First-principles data

formula  system  functional  remark  initial-state Zn 1s core-level shift (CLS) from the mean Zn binding energy in the defect-free film [eV]  initial-state contribution to the Zn 1s binding energy shift, referenced to the same atom with no defect present [eV]
amorphous In-Zn oxide (In:Zn = 1:5)  Zn atom (bonded to 3 O; to 4 O without the defect; 2.74 Å from the defect) at an O vacancy with one H 2.7 Å away (charge -1; as H on metal; the missing O was bonded to 4 Zn; the metals nearest to the vacant site are Zn at 1.6 Å, Zn at 1.7 Å, Zn at 1.7 Å, Zn at 2.8 Å and Zn at 3.1 Å)  r²SCAN  not checked against measurements; a learned potential made the glass; metals trap two of the electrons, and in HSE06 such forms are almost never as stable as charge +1; without the cell's charged background, about 0.2 eV higher per unit of positive charge; with the core hole its sign may differ  0.82  0.69
amorphous GaZnO_x (Ga/Zn = 1/5)  Zn atom (bonded to 4 O; 3.00 Å from the defect) at an O vacancy holding two H (charge 0; as two H on metals; the missing O was bonded to 4 Zn; nearest metals Zn at 2.0 Å, Zn at 2.1 Å, Zn at 2.4 Å, Zn at 2.8 Å and Zn at 2.9 Å)  r²SCAN  not checked against measurements; a learned potential made the glass; includes a lasting rearrangement of the glass; with the core hole its sign may differ  -0.34  -0.37
amorphous In-Ga-Zn-O (In:Ga:Zn = 1:3:6)  Zn atom (bonded to 2 O and 1 H; to 3 O without the defect; 1.45 Å from the defect) at an O vacancy holding one H (charge -1; as H on metal; the missing O was bonded to 1 Ga and 3 Zn; nearest metals Zn at 1.5 Å, Ga at 1.7 Å, Zn at 2.0 Å, Zn at 2.3 Å and Ga at 3.4 Å)  r²SCAN  not checked against measurements; a learned potential made the glass; metals trap two of the electrons, and in HSE06 such forms are almost never as stable as charge +1; without the cell's charged background, about 0.2 eV higher per unit of positive charge; with the core hole its sign may differ  0.78  0.11